Simulation summary

Within GGA-PBEsol, Sb2ZrO5 (Cmc21) is found to have a Hill shear modulus of 34.96 GPa, a VRH Young's modulus of 82.39 GPa, a Hill-averaged Poisson ratio of 0.178, a polycrystalline P-wave velocity of 3.867 km s⁻¹ and an isotropic aggregate V<sub>S</sub> of 2.420 km s⁻¹.
Within MACE-MPA-0 (machine-learned potential), TiMoSi<sub>2</sub> (Immm) is found to have a Hill shear modulus of 77.66 GPa, a VRH Young's modulus of 207.4 GPa, a Hill-averaged Poisson ratio of 0.335, a polycrystalline P-wave velocity of 7.349 km s⁻¹, an isotropic aggregate V<sub>S</sub> of 3.659 km s⁻¹ and a Debye characteristic temperature from elastic data of 503.5 K.
Within GGA-PBEsol, Mg<sub>4</sub>Hg<sub>2</sub>Se<sub>4</sub>TeS (Cm) is found to have a Hill shear modulus of 13.83 GPa, a VRH Young's modulus of 37.70 GPa, a Hill-averaged Poisson ratio of 0.363, a polycrystalline P-wave velocity of 3.618 km s⁻¹ and an isotropic aggregate V<sub>S</sub> of 1.676 km s⁻¹.
Within GFN1-xTB (tight binding), ordered Sn<sub>0.25</sub>Si<sub>0.375</sub>Ge<sub>0.375</sub> (Cm) is found to have a Hill shear modulus of 31.52 GPa, a VRH Young's modulus of 82.91 GPa, a largest normal-mode wavenumber at the simulation cell's Brillouin-zone center of 436.8 1/cm, an enthalpy of mixing ΔH<sub>mix</sub> from the Cm end members SnSi<sub>3</sub> and SnGe<sub>3</sub> of -112.3 meV per atom, a Hill-averaged Poisson ratio of 0.315 and an empirical Vickers hardness estimate of 4.760 GPa.
Within PET-MAD-S 1.6 (machine-learned potential), SrLaAg<sub>2</sub>Bi<sub>2</sub> (P-3m1) is found to have a Hill shear modulus of 21.63 GPa, a VRH Young's modulus of 55.49 GPa, an elastic stiffness constant C<sub>11</sub> of 88.43 GPa, an elastic stiffness constant C<sub>12</sub> of 41.67 GPa, an elastic stiffness constant C<sub>13</sub> of 25.41 GPa and an elastic stiffness constant C<sub>33</sub> of 47.58 GPa.
InAl<sub>4</sub>GaN<sub>6</sub> (Cm) was studied in PET-OMAD-S (machine-learned potential), where its Hill shear modulus equals 98.63 GPa, its VRH Young's modulus equals 250.6 GPa, its largest normal-mode wavenumber at the simulation cell's Brillouin-zone center equals 743.5 1/cm, its enthalpy of mixing ΔH<sub>mix</sub> from the P31m end members InGa<sub>5</sub>N<sub>6</sub> and InAl<sub>5</sub>N<sub>6</sub> equals -4.287 meV per atom, its Hill-averaged Poisson ratio equals 0.271 and its empirical Vickers hardness estimate equals 14.89 GPa.
Within PET-MAD-S 1.6 (machine-learned potential), Pb<sub>4</sub>SnS<sub>5</sub> (C2/m) is found to have a Hill shear modulus of 27.18 GPa, a VRH Young's modulus of 70.17 GPa, a Hill-averaged Poisson ratio of 0.291, a polycrystalline P-wave velocity of 3.635 km s⁻¹, an isotropic aggregate V<sub>S</sub> of 1.975 km s⁻¹ and a Debye characteristic temperature from elastic data of 220.3 K.
Ba<sub>4</sub>Zn (I4/m) was studied in PET-OMAD-S (machine-learned potential), where its Hill shear modulus equals 6.97 GPa, its VRH Young's modulus equals 16.82 GPa, its elastic stiffness constant C<sub>11</sub> equals 15.56 GPa, its elastic stiffness constant C<sub>12</sub> equals 7.92 GPa, its elastic stiffness constant C<sub>13</sub> equals 3.38 GPa and its elastic stiffness constant C<sub>33</sub> equals 26.16 GPa.
Rb<sub>2</sub>NaGaI<sub>4</sub> (P2/m) was studied in GGA-PBEsol, where its Hill shear modulus equals 6.85 GPa, its VRH Young's modulus equals 17.78 GPa, its Hill-averaged Poisson ratio equals 0.298, its polycrystalline P-wave velocity equals 2.450 km s⁻¹ and its isotropic aggregate V<sub>S</sub> equals 1.313 km s⁻¹.
SrCa<sub>2</sub>MgO<sub>4</sub> (Cmmm) was studied in rigid-ion Morse (force field), where its Hill shear modulus equals 58.85 GPa, its VRH Young's modulus equals 150.5 GPa, its largest normal-mode wavenumber at the simulation cell's Brillouin-zone center equals 576.9 1/cm, its Hill-averaged Poisson ratio equals 0.279, its polycrystalline P-wave velocity equals 6.933 km s⁻¹ and its isotropic aggregate V<sub>S</sub> equals 3.840 km s⁻¹.
Within MACE-MPA-0 (machine-learned potential), Ba2AuAlO4 (P4/mmm) is found to have a Hill shear modulus of 41.34 GPa, a VRH Young's modulus of 108.0 GPa, an elastic stiffness constant C<sub>11</sub> of 142.2 GPa, an elastic stiffness constant C<sub>12</sub> of 79.24 GPa, an elastic stiffness constant C<sub>13</sub> of 64.59 GPa and an elastic stiffness constant C<sub>33</sub> of 133.9 GPa.
NbMo<sub>5</sub> (Cmmm) was studied in PET-OMAD-S (machine-learned potential), where its Hill shear modulus equals 84.75 GPa, its VRH Young's modulus equals 227.7 GPa, its Hill-averaged Poisson ratio equals 0.343, its polycrystalline P-wave velocity equals 5.921 km s⁻¹, its isotropic aggregate V<sub>S</sub> equals 2.893 km s⁻¹ and its Debye characteristic temperature from elastic data equals 386.8 K.
PtAuZn (I4mm) was studied in PET-OMat-S (machine-learned potential), where its Hill shear modulus equals 36.60 GPa, its VRH Young's modulus equals 101.5 GPa, its elastic stiffness constant C<sub>11</sub> equals 207.2 GPa, its elastic stiffness constant C<sub>12</sub> equals 112.2 GPa, its elastic stiffness constant C<sub>13</sub> equals 138.2 GPa and its elastic stiffness constant C<sub>33</sub> equals 162.3 GPa.
La2SeSO6Cl2 (Pm) was studied in GGA-PBEsol, where its Hill shear modulus equals 12.60 GPa, its VRH Young's modulus equals 34.20 GPa, its largest normal-mode wavenumber at the simulation cell's Brillouin-zone center equals 981.3 1/cm, its enthalpy of mixing ΔH<sub>mix</sub> from the P21/m end members LaSeO<sub>3</sub>Cl and LaSO<sub>3</sub>Cl equals 0.834 meV per atom, its Hill-averaged Poisson ratio equals 0.357 and its polycrystalline P-wave velocity equals 4.087 km s⁻¹.
Within PET-OMat-S (machine-learned potential), AgInSn (Cm) is found to have a Hill shear modulus of 6.31 GPa, a VRH Young's modulus of 18.11 GPa, a Hill-averaged Poisson ratio of 0.435, a polycrystalline P-wave velocity of 2.651 km s⁻¹, an isotropic aggregate V<sub>S</sub> of 0.896 km s⁻¹ and a Debye characteristic temperature from elastic data of 105.1 K.
Mo<sub>7</sub>Al (Cmmm) was studied in PET-OMat-S (machine-learned potential), where its Hill shear modulus equals 81.67 GPa, its VRH Young's modulus equals 218.5 GPa, its Hill-averaged Poisson ratio equals 0.338, its polycrystalline P-wave velocity equals 5.989 km s⁻¹, its isotropic aggregate V<sub>S</sub> equals 2.965 km s⁻¹ and its Debye characteristic temperature from elastic data equals 396.4 K.
Within PET-OMAD-S (machine-learned potential), TaW<sub>2</sub>Mo (Immm) is found to have a Hill shear modulus of 98.55 GPa, a VRH Young's modulus of 262.4 GPa, a Hill-averaged Poisson ratio of 0.331, a polycrystalline P-wave velocity of 4.835 km s⁻¹, an isotropic aggregate V<sub>S</sub> of 2.428 km s⁻¹ and a Debye characteristic temperature from elastic data of 321.7 K.
Cu<sub>3</sub>AgIn<sub>2</sub> (P1) was studied in PET-OMat-S (machine-learned potential) (remark: doubtful), where its Hill shear modulus equals 35.16 GPa, its VRH Young's modulus equals 93.94 GPa, its largest normal-mode wavenumber at the simulation cell's Brillouin-zone center equals 280.4 1/cm, its Hill-averaged Poisson ratio equals 0.336, its polycrystalline P-wave velocity equals 4.008 km s⁻¹ and its isotropic aggregate V<sub>S</sub> equals 1.992 km s⁻¹.
Within PET-OMAD-S (machine-learned potential), Ga<sub>2</sub>B<sub>2</sub>P<sub>3</sub>Sb (R3m) is found to have a Hill shear modulus of 59.89 GPa, a VRH Young's modulus of 149.0 GPa, an elastic stiffness constant C<sub>11</sub> of 178.7 GPa, an elastic stiffness constant C<sub>12</sub> of 58.00 GPa, an elastic stiffness constant C<sub>13</sub> of 44.36 GPa and an elastic stiffness constant C<sub>33</sub> of 225.2 GPa.
Within SevenNet-l3i5 (machine-learned potential), NiAu5 (Cmmm) is found to have a Hill shear modulus of 6.94 GPa, a VRH Young's modulus of 20.39 GPa, a Hill-averaged Poisson ratio of 0.470, a polycrystalline P-wave velocity of 2.676 km s⁻¹, an isotropic aggregate V<sub>S</sub> of 0.641 km s⁻¹ and a Debye characteristic temperature from elastic data of 84.59 K.
CdRhNiIn (F-43m) was studied in MACE-MPA-0 (machine-learned potential), where its Hill shear modulus equals 35.42 GPa, its VRH Young's modulus equals 97.24 GPa, its elastic stiffness constant C<sub>11</sub> equals 142.4 GPa, its elastic stiffness constant C<sub>12</sub> equals 119.4 GPa, its elastic stiffness constant C<sub>44</sub> equals 71.71 GPa and its Hill-averaged Poisson ratio equals 0.372.
BaO<sub>4</sub>I<sub>2</sub> (Ccce) was studied in SevenNet-l3i5 (machine-learned potential) (remark: doubtful: the cell is unstable against strain in DFT), where its Hill shear modulus equals 10.66 GPa, its VRH Young's modulus equals 27.68 GPa, its Hill-averaged Poisson ratio equals 0.298, its polycrystalline P-wave velocity equals 2.843 km s⁻¹, its isotropic aggregate V<sub>S</sub> equals 1.525 km s⁻¹ and its Debye characteristic temperature from elastic data equals 176.9 K.
Sc<sub>2</sub>ZrTe<sub>4</sub> (Cmmm) was studied in PET-OMat-S (machine-learned potential), where its Hill shear modulus equals 30.35 GPa, its VRH Young's modulus equals 75.48 GPa, its Hill-averaged Poisson ratio equals 0.244, its polycrystalline P-wave velocity equals 3.916 km s⁻¹, its isotropic aggregate V<sub>S</sub> equals 2.280 km s⁻¹ and its Debye characteristic temperature from elastic data equals 247.7 K.
Within PET-OMat-S (machine-learned potential), ordered ZnS₀.₂₅Se₀.₂₅Te₀.₅ (Cm, No. 8) is found to have a Hill shear modulus of 23.11 GPa, a VRH Young's modulus of 59.97 GPa, a Hill-averaged Poisson ratio of 0.297, a polycrystalline P-wave velocity of 3.973 km s⁻¹, an isotropic aggregate V<sub>S</sub> of 2.133 km s⁻¹ and a Debye characteristic temperature from elastic data of 240.4 K.